{"compound": "XeF2 adsorbed on the α-cristobalite SiO2 (101) surface with 2.4 OSiMe3 nm⁻² and 2.4 OH nm⁻²", "system": "coverage 0.61 per nm², intact", "method": "r2SCAN+rVV10", "remark": "distant slab atoms move, so it may depend on the cell's size; one of several forms of this termination; at best metastable, as a reacted form is lower in r2SCAN+rVV10", "shortest hydrogen bond (O-H···F, from the surface's H to the acceptor) [Å]": 1.71, "largest change in Xe-F bond length on adsorption [Å]": 0.051}